First-principles data

At the r2SCAN shifted to the HSE06 gap level, trigonal kalsilite (AlKSiO4) shows a direct optical absorption onset E_onset at 1 μm⁻¹ of 7.82 eV, a calculated absorption onset energy minus bandgap of 1.48 eV, a direct optical absorption onset E_onset at 10 μm⁻¹ of 8.25 eV, an α_direct at λ = 589 nm of 0.00 per μm and an ideal solar cell efficiency η (thickness L = 0.5 μm, direct absorption) of 0.0 %.
At the r2SCAN+rVV10 shifted to the HSE06 gap level, Zn2KCl5 in P21/m shows a direct optical absorption onset E_onset at 1 μm⁻¹ of 5.80 eV, a calculated absorption onset energy minus bandgap of 0.08 eV, a direct optical absorption onset E_onset at 10 μm⁻¹ of 6.51 eV, an α_direct at λ = 589 nm of 0.00 per μm and an ideal solar cell efficiency η (thickness L = 0.5 μm, direct absorption) of 0.0 %.
According to r2SCAN+rVV10 shifted to the HSE06 gap, C2H5Li2NO6S in Pna21 has a direct optical absorption onset E_onset at 1 μm⁻¹ of 7.43 eV, a calculated absorption onset energy minus bandgap of 0.11 eV, a direct optical absorption onset E_onset at 10 μm⁻¹ of 7.74 eV, an α_direct at λ = 589 nm of 0.00 per μm and an ideal solar cell efficiency η (thickness L = 0.5 μm, direct absorption) of 0.0 %.
According to r2SCAN shifted to the HSE06 gap with spin–orbit coupling, BiBaLiCl6 in P312 has a direct optical absorption onset E_onset at 1 μm⁻¹ of 3.73 eV, a calculated absorption onset energy minus bandgap of 0.01 eV, a direct optical absorption onset E_onset at 10 μm⁻¹ of 3.87 eV, an α_direct at λ = 589 nm of 0.00 per μm and an ideal solar cell efficiency η (thickness L = 0.5 μm, direct absorption) of 0.5 %.
According to r2SCAN shifted to the HSE06 gap, Ag3Mg2F7 in I4/mmm has a direct optical absorption onset E_onset at 1 μm⁻¹ of 4.40 eV, a calculated absorption onset energy minus bandgap of 0.80 eV, a direct optical absorption onset E_onset at 10 μm⁻¹ of 6.26 eV, an α_direct at λ = 589 nm of 0.00 per μm and an ideal solar cell efficiency η (thickness L = 0.5 μm, direct absorption) of 0.0 %.
At the r2SCAN shifted to the HSE06 gap level, Zn3CaO4 in Cm shows a direct optical absorption onset E_onset at 1 μm⁻¹ of 3.04 eV, a calculated absorption onset energy minus bandgap of 0.01 eV, a direct optical absorption onset E_onset at 10 μm⁻¹ of 3.67 eV, an α_direct at λ = 589 nm of 0.00 per μm and an ideal solar cell efficiency η (thickness L = 0.5 μm, direct absorption) of 4.1 %.
At the r2SCAN shifted to the HSE06 gap level, ZnBiLiF6 in P-31c shows a direct optical absorption onset E_onset at 1 μm⁻¹ of 6.44 eV, a calculated absorption onset energy minus bandgap of 0.41 eV, a direct optical absorption onset E_onset at 10 μm⁻¹ of 6.47 eV, an α_direct at λ = 589 nm of 0.00 per μm and an ideal solar cell efficiency η (thickness L = 0.5 μm, direct absorption) of 0.0 %.
At the r2SCAN shifted to the HSE06 gap level, Zr2Sr3O7 in I4/mmm shows a direct optical absorption onset E_onset at 1 μm⁻¹ of 5.60 eV, a calculated absorption onset energy minus bandgap of 0.85 eV, a direct optical absorption onset E_onset at 10 μm⁻¹ of 5.91 eV, an α_direct at λ = 589 nm of 0.00 per μm and an ideal solar cell efficiency η (thickness L = 0.5 μm, direct absorption) of 0.0 %.
According to r2SCAN+U shifted to the HSE06 gap, MnMgF5 in P-1 has a direct optical absorption onset E_onset at 1 μm⁻¹ of 4.05 eV, a calculated absorption onset energy minus bandgap of 0.36 eV, a direct optical absorption onset E_onset at 10 μm⁻¹ of 6.62 eV, an α_direct at λ = 589 nm of 0.00 per μm and an ideal solar cell efficiency η (thickness L = 0.5 μm, direct absorption) of 0.0 %.
At the r2SCAN shifted to the HSE06 gap level, wurtzite BeSe shows a direct optical absorption onset E_onset at 1 μm⁻¹ of 5.37 eV, a calculated absorption onset energy minus bandgap of 1.25 eV, a direct optical absorption onset E_onset at 10 μm⁻¹ of 5.61 eV, an α_direct at λ = 589 nm of 0.00 per μm and an ideal solar cell efficiency η (thickness L = 0.5 μm, direct absorption) of 0.0 %.
At the r2SCAN+U+rVV10 shifted to the HSE06 gap level, VF4 in Cmmm shows a direct optical absorption onset E_onset at 1 μm⁻¹ of 6.13 eV, a calculated absorption onset energy minus bandgap of 2.18 eV, a direct optical absorption onset E_onset at 10 μm⁻¹ of 6.27 eV, an α_direct at λ = 589 nm of 0.00 per μm and an ideal solar cell efficiency η (thickness L = 0.5 μm, direct absorption) of 0.0 %.
At the r2SCAN+rVV10 shifted to the HSE06 gap level, YRbSe2 in P63/mmc shows a direct optical absorption onset E_onset at 1 μm⁻¹ of 3.62 eV, a calculated absorption onset energy minus bandgap of 0.80 eV, a direct optical absorption onset E_onset at 10 μm⁻¹ of 3.68 eV, an α_direct at λ = 589 nm of 0.00 per μm and an ideal solar cell efficiency η (thickness L = 0.5 μm, direct absorption) of 0.6 %.